compound; symmetry; system; observed; method; remark; result
BaPdS₂(110) surface; Cmcm; t_film = 11.3 Å; -; HSEsol; -; IP 4.24 eV
Ru₃RhPt₂(112̄0) surface; P3m1; t_film = 8.1 Å; -; GGA-PBEsol; -; surface energy γ 3.14 J/m²
PtAs; P-3m1; -; -; r²SCAN; -; D(E) averaged from about 0.4 eV below to about 0.4 eV above E_F 0.384 states/eV per atom
kusachiite (bismuth cuprate); -; -; ordered moment 0.63 μB (for Cu, very low temperature); r²SCAN; not the ground state; "D(E) averaged from about 0.4 eV below to about 0.4 eV above E_F 0.025 states/eV per atom; spin polarization near E_F 71.33 %; maximum site-projected spin moment 0.632 μB"
CaV₂O₅; P2₁/m; lutetium incorporated on the calcium sublattice (Lu_Ca), 1-in-4 replacement; -; r2SCAN+D3(BJ); -; substitutional energy -0.37 eV
CsBrF₆ (cesium hexafluorobromate(V)); R3̄m; -; -; TM; doubtful; directional harmonic mean hole mass ⟨1/m_h*⟩⁻¹ 3.967 m0
Ta₇NbC₈; P2/m; -; -; HSE; -; D(E) averaged from about 0.4 eV below to about 0.4 eV above E_F 0.253 states/eV per atom
NpOs₂Si₂(100) surface; I4/mmm; t_film = 6.2 Å; -; HSE; -; magnetic moment per atom 0.81 Bohr magnetons per atom